{"formula": "Al3Ru2", "sg": "No. 139", "case": "V_Al–He complex, the lowest of the inequivalent Al sites, He next to 9 Al and 5 Ru", "xc": "RPBE on rescaled r2SCAN geometries", "remark": "not checked against measurements", "binding energy of interstitial He to the vacancy (positive if they attract, without zero-point energy) [eV]": 2.57, "binding energy of interstitial He to the vacancy (positive if they attract, with zero-point energy from r2SCAN) [eV]": 2.58}
{"formula": "WSi2 (tungsten disilicide)", "sg": "No. 139", "case": "V_W–He complex, He next to 10 Si and 4 W", "xc": "r2SCAN+rVV10 on rescaled r2SCAN geometries", "remark": "not checked against measurements", "binding energy of interstitial He to the vacancy (positive if they attract, without zero-point energy) [eV]": 4.51, "binding energy of interstitial He to the vacancy (positive if they attract, with zero-point energy from r2SCAN) [eV]": 4.55}